{"compound": "HgFe₂O₄", "space_group": "Fd3̄m", "method": "r2SCAN+U", "B0 [GPa]": 165}
{"compound": "KAlF₄", "space_group": "P4/mbm", "method": "GW (G₀W₀@r2SCAN)", "theoretical bandgap energy [eV]": 12.54}
{"compound": "Th2C3", "space_group": "I-43d", "method": "r2SCAN", "shear modulus G [GPa]": 87, "Young's modulus [GPa]": 219}
{"compound": "La₂IrO₆", "space_group": "P2₁2₁2₁", "method": "HSE06", "theoretical direct band gap [eV]": 2.17}
{"compound": "CsY₂₁B₂₈Cl₁₄", "space_group": "P3̄", "method": "r2SCAN+rVV10", "mass per unit volume [g/cm^3]": 3.94, "formation energy with respect to competing phases [meV per atom]": 52, "cohesive energy (E_coh) [eV/atom]": 5.71, "DOS(EF) [per eV per atom]": 0.33}
{"compound": "FeRh₂Zn(1 1 4)", "space_group": "I4/mmm", "method": "r2SCAN", "specific surface energy [J/m^2]": 2.09}
{"compound": "Mg₁₃Cu₁₅Be₅(0 0 1)", "space_group": "Cm", "method": "r2SCAN", "E_ads of OH (r2SCAN) [eV]": -1.68, "Ead of Cl using r²SCAN [eV]": -1.93, "E_ads(Cl) − E_ads(OH) (r²SCAN) [eV]": -0.26}
{"compound": "Li₅IrPd₄In₆(3 3 1)", "space_group": "F4̄3m", "method": "r2SCAN", "remark": "on the Li3In side of (331), C next to Ir and Li, H to Ir", "r2SCAN activation energy for CH₄ dissociation from the gas phase [eV]": 0.68, "activation barrier Ea for CH₄(ads) dissociation calculated with the r2SCAN functional [eV]": 0.90, "r2SCAN saddle-point energy for CH₄ dissociation [eV]": 0.68, "r2SCAN dissociative adsorption energy of CH₄ (adjacent fragments) [eV]": -0.20}
{"compound": "V₇FeB₈(1 0 2)", "space_group": "Pmm2", "method": "r2SCAN", "specific surface energy [J/m^2]": 3.62}
{"compound": "NaCaSbO₄(1 0 0)", "space_group": "P2₁/c", "method": "r2SCAN", "specific surface energy [J/m^2]": 1.00}
{"compound": "LiHf₄Zn₂Al₁₇", "space_group": "Cmmm", "method": "r2SCAN", "total magnetic moment per atom [μB per atom]": 0.00}
{"compound": "Na₂PdBr₂Cl₂", "space_group": "Cmce", "method": "r2SCAN+rVV10", "mass per unit volume [g/cm^3]": 3.68, "formation energy with respect to competing phases [meV per atom]": 49, "cohesive energy (E_coh) [eV/atom]": 3.11}